Simulation summary

Calculations on the (101) surface plane of SrZn2As2 (strontium zinc arsenide) (space group I4/mmm) (11.5 Å slab) with hybrid DFT (HSE06) yield a CBM depth below vacuum of 3.54 eV. Calculations on the (001) surface plane of tolovkite (IrSbS) (9.0 Å slab) with DFT (PBEsol) yield a CBM depth below vacuum of 4.69 eV. Calculations on SrNiF6 (space group R-3m) with hybrid DFT (HSE06) yield a calculated smallest direct gap of 4.103 eV. With SOGGA11-X, we obtain for the point defect S_Se (site 3 of 3) in Sb1 Se1 (space group P-3m1) (1 of 24 replaced) (remark: doubtful) a calculated largest gap near E_F of 0.567 eV and a calculated highest occupied to lowest unoccupied eigenvalue gap of 0.567 eV. Calculations on Pb substituting for Ca in CaYS2 (space group R-3m) (1 in 7) with DFT (r2SCAN) yield a D(E) averaged from about 0.4 eV below to about 0.4 eV above E_F of 0.360 states/eV per atom. Calculations on the intermetallic Sc3RuPt2 (110) surface (space group P4/mmm) (7.0 Å slab) with optPBE-vdW (remark: doubtful: it includes the strain energy of another functional's geometry) yield a surface energy σ of 1.66 J/m^2. With DFT (r2SCAN), we obtain for Re substituting for Si (4-fold site) in Pt2Si3 (space group P63/mmc) (1 in 18) a ΔE_sub of 2.85 eV. With DFT (PBEsol), we obtain for the neutral point defect V_Sb in ZrNbSb (zirconium niobium antimonide) (space group Pnma) (supercell of 24 atoms) a D(E) averaged from about 0.4 eV below to about 0.4 eV above E_F of 0.612 states/eV per atom. Calculations on the point defect Ru_Fe in intermetallic FeCo2 (space group P-3m1) (1 of 12 replaced) with r2SCAN+rVV10 (remark: doubtful: it includes the strain energy of another functional's geometry) yield a ΔE_sub of 0.80 eV. With MACE-MPA-0 (machine-learned potential), we obtain for the neutral point defect Ta_Al (site 1 of 2) in Al2TaNbO8 (aluminum tantalum niobium oxide) (space group C2) (24-atom supercell, referenced to the pure elements) (remark: doubtful) a defect formation energy of 1.33 eV. Calculations on Rb2KInF6 (space group I4/m) with evGW0@r2SCAN yield a calculated largest gap near E_F of 9.788 eV and a calculated highest occupied to lowest unoccupied eigenvalue gap of 9.788 eV. With DFT (PBEsol), we obtain for the (010) surface plane of RbLiCd3O4 (rubidium lithium cadmium oxide) (space group Cm) (5.5 Å slab) a surface energy σ of 0.78 J/m^2. Calculations on MgN6 (magnesium nitride) (space group Fddd) with HLE16 (remark: doubtful) yield a hole eff. mass (directional harmonic avg.) of 4.876 mₑ. With DFT (r2SCAN), we obtain for the Bi2 I1 In1 S4 (010) surface (space group C2/m) (5.9 Å slab) a calculated band-gap energy of 1.49 eV. With DFT (r2SCAN), we obtain for Al2 In2 P1 Sb3 (space group Cm) an effective mass of electrons of 0.09 mₑ. With DFT (r2SCAN), we obtain for the (100) surface plane of TlCu3S2 (thallium copper sulfide) (space group C2/m) (13.3 Å slab) a CBM depth below vacuum of 3.61 eV. With DFT (r2SCAN), we obtain for the point defect Se_Te in hexagonal PdTe (1 of 16 replaced) a unit-cell parameter a of 4.163 angstrom, a lattice parameter c of 5.741 angstrom, an average of the 6 shortest interatomic distances from the doping site of 2.766 angstrom and a lattice volume change on a per-atom basis of -0.918 %. With DFT-LDA, we obtain for the point defect Pd_Rh in intermetallic RhCo2 (space group Fd-3m) (1 of 8 replaced) a D(E) averaged from about 0.4 eV below to about 0.4 eV above E_F of 1.383 states/eV per atom, a net spin magnetic moment per cell of 34.86 μB and a maximum local spin moment of 1.774 μB. With hybrid DFT (HSE06), we obtain for S1 Se3 Zr6 (space group Amm2) a volume per atom of 21.5 Å³ per atom. Calculations on the Sb2 Sr2 Te1 (101) surface (space group I4/mmm) (12.5 Å slab) with hybrid DFT (HSE06) (remark: doubtful: it includes the strain energy of another functional's geometry) yield a surface energy σ of 0.34 J/m^2. With hybrid DFT (HSE06), we obtain for the (010) surface plane of SrCa5Se6 (strontium calcium selenide) (space group C2/m) (12.6 Å slab) a surface energy σ of 0.85 J/m^2. Calculations on the point defect Sb_Ge in Mn2Co3Ge (manganese cobalt germanide) (space group P-3m1) (1 of 6 replaced) with DFT (r2SCAN) yield a ΔE_sub of 0.53 eV. With r2SCAN+SOC, we obtain for the neutral point defect Hf_Ge in HfIrGe (hafnium iridium germanide) (space group P63mc) (supercell of 36 atoms) a D(E) averaged from about 0.4 eV below to about 0.4 eV above E_F of 0.474 states/eV per atom. Calculations on the neutral point defect V_Cl in a sheet of Ag1 Br1 Cl1 (supercell of 36 atoms) with DFT (r2SCAN) yield a vertical height h between the lowest and highest atoms of 3.537 angstrom, a mean radial shift ⟨Δr⟩ of the defect's first neighbours (negative if inward) of 0.304 angstrom and a maximum host-atom displacement of 0.415 angstrom.